Calculated properties

| crystal | symmetry | system | functional | formation energy [eV per atom] | observed |
|---|---|---|---|---|---|
| KAgPdF₄ | Pmmm | non-spin-polarized | DFT-r2SCAN | -1.8 | - |
| LiGaSi | F4̄3m | - | DFT-PBE | -0.2 | - |
| GeAs2Te4 | C2/m | - | vdW-DF3-opt2 | 0.0 | - |
| NaLiTl₂Se₄ | I4̄ | - | r2SCAN+rVV10 | -0.7 | - |
| NaMgCl3 | R-3 | - | DFT-r2SCAN | -2.1 | - |
| Sr4FeO5 | Pmmm | - | DFT-r2SCAN | -2.7 | - |
| NiCN₂ | Pnnm | - | DFT-r2SCAN | 0.1 | - |
| H₇P₃O₅Cl₂ | P1 | - | r2SCAN+D4 | -1.0 | - |
| Zr₃MnN | Cmcm | - | r2SCAN+rVV10 | -0.9 | - |
| YCuZnP2 | P3m1 | - | DFT-PBE | -0.8 | - |
| LaGa₂H | P3m1 | - | DFT-PBE | -0.6 | - |
| Ba2ZrTiN4 | P4/nmm | - | DFT-r2SCAN | -1.5 | - |
| Na₆BiSb | P4/nmm | - | r2SCAN+rVV10 | -0.5 | - |
| NaInBi2 | P4/mmm | - | DFT-r2SCAN | -0.2 | - |
| Er2Mg3 | I4/mmm | no spin | DFT-PBE | 0.0 | - |
| Th3MnSb4N2 | P4/nmm | - | DFT-r2SCAN | -1.2 | - |
| KGdGeTe₄ | P2₁ | - | r2SCAN+rVV10 | -0.9 | - |
| ZnCN₂ | R3̄m | - | r2SCAN+rVV10 | -0.1 | - |
| TiOsP | Pnma | - | DFT-PBE | -0.9 | - |
| AlO(OH) | R3m | - | r2SCAN+rVV10 | -2.5 | AlO(OH) (boehmite, Cmcm): formation enthalpy = -987.4 kJ/mol (298 K) |
| ordered Mg₀.₅Cd₀.₅F₂ | I4₁/a | - | DFT-r2SCAN | -3.1 | - |
| Cs2CaCl4 | Cmcm | - | r2SCAN+rVV10 | -2.6 | - |
| LiSn₂N₃ | Cmc2₁ | - | DFT-r2SCAN | -0.1 | - |
| Tl₂CaO₄ | Fd3̄m | - | r2SCAN+rVV10 | -1.5 | - |